Calculated properties

* YPtAs [P63/mmc, #194]: r2SCAN meta-GGA maximum phonon energy 31 meV